DFT results

Au2Co2TeO6 [C2/m] (+4.5% equibiaxial strain in (010)) was studied in DFT-HSE06, where its largest spin moment on one atom equals 2.718 μB.

Within HISS, LiSc4Ru2 [R-3m] is found to have a calculated band gap of 0.00 eV.

CsVSb [P4/nmm] was studied in TASK, where its density of states within about 0.2 eV of the Fermi level equals 0.743 states/eV per atom and its largest spin moment on one atom equals 2.263 μB.

Within DFT-r2SCAN, LaTlSe2 [R-3m] is found to have a mean electron effective mass of 1.26 electron masses.